Computed values

1. Cu3Se4 (C2/m): r2SCAN interband ε_2 at 0.5 eV 71, interband ε_2 at 0.75 eV 37, interband ε_2 at 1 eV 24, interband ε_2 at 1.25 eV 14, interband ε_2 at 1.5 eV 10, interband ε_2 at 2 eV 8.8
2. CaSn2Ge (P4/mmm): r2SCAN interband ε_2 at 3 eV 6.7, interband ε_2 at 5 eV 4.7
3. BaCaMg (I4mm): r2SCAN interband ε_2 at 3 eV 5.1, interband ε_2 at 5 eV 2.7
4. EuMn7O12 (Im-3): r2SCAN+U interband ε_2 at 3 eV 1.6, interband ε_2 at 5 eV 5.0
5. MgAg6Sn (P4/mmm): r2SCAN interband ε_2 at 0.5 eV 69, interband ε_2 at 0.75 eV 37, interband ε_2 at 1 eV 26, interband ε_2 at 1.25 eV 31, interband ε_2 at 1.5 eV 23, interband ε_2 at 2 eV 11
6. Sc3Al (Pm-3m): r2SCAN interband ε_2 at 0.5 eV 49, interband ε_2 at 0.75 eV 38, interband ε_2 at 1 eV 30, interband ε_2 at 1.25 eV 35, interband ε_2 at 1.5 eV 32, interband ε_2 at 2 eV 16
7. MgRh3In2 (P4/mmm): r2SCAN interband ε_2 at 3 eV 9.7, interband ε_2 at 5 eV 9.0
8. Zr4ZnGaN2 (P-6m2): r2SCAN interband ε_2 at 0.5 eV 45, interband ε_2 at 0.75 eV 36, interband ε_2 at 1 eV 41, interband ε_2 at 1.25 eV 37, interband ε_2 at 1.5 eV 27, interband ε_2 at 2 eV 18
9. Sc2FeCu (P4/mmm): r2SCAN interband ε_2 at 3 eV 9.5, interband ε_2 at 5 eV 6.6
10. Nb3Mo2Pd (P4/mmm): r2SCAN interband ε_2 at 0.5 eV 99, interband ε_2 at 0.75 eV 60, interband ε_2 at 1 eV 46, interband ε_2 at 1.25 eV 46, interband ε_2 at 1.5 eV 45, interband ε_2 at 2 eV 37
11. HfZr2Ir3 (Immm): r2SCAN interband ε_2 at 3 eV 17, interband ε_2 at 5 eV 16
12. Mo10Si5P (I422): r2SCAN interband ε_2 at 0.5 eV 93, interband ε_2 at 0.75 eV 80, interband ε_2 at 1 eV 61, interband ε_2 at 1.25 eV 47, interband ε_2 at 1.5 eV 32, interband ε_2 at 2 eV 22
13. LaHfZn17 (R3m): r2SCAN interband ε_2 at 3 eV 21, interband ε_2 at 5 eV 6.4
14. CaHfAs2 (R-3m): r2SCAN interband ε_2 at 3 eV 6.2, interband ε_2 at 5 eV 12
15. Ba2Pt4Ge3As (P-4m2): r2SCAN interband ε_2 at 0.5 eV 65, interband ε_2 at 0.75 eV 32, interband ε_2 at 1 eV 27, interband ε_2 at 1.25 eV 27, interband ε_2 at 1.5 eV 22, interband ε_2 at 2 eV 14
16. Zr2NiZn3 (P63/mmc): r2SCAN interband ε_2 at 3 eV 11, interband ε_2 at 5 eV 6.7